Computed values

HfAl4C4 (P-3m1)
functional: r2SCAN
phonon energy below which half of the resistivity at 77 K lies: 14 meV

MoSi2-type TaNi2
functional: r2SCAN
phonon energy below which half of the resistivity at 77 K lies: 15 meV

B2 HfRu (Pm-3m)
functional: PBEsol + spin-orbit coupling
phonon energy below which half of the resistivity at 77 K lies: 20 meV

alpha-V3S
functional: r2SCAN
phonon energy below which half of the resistivity at 77 K lies: 20 meV